[DFT-LDA] rutile TiO2, (110) film at 0% biaxial strain, space group P42/mnm, the ideal rutile cell's axes a ≤ b (remark: the same calculation in r2SCAN+rVV10 missed its lab check; r2SCAN+rVV10 missed a lab check of how strain shifts anatase's soft mode; undoped rutile TiO2 comes out much too soft): soft-mode fraction of the ionic dielectric tensor component ε_ion,aa = 0.97, Δε_soft/ε_ion along b = 0.97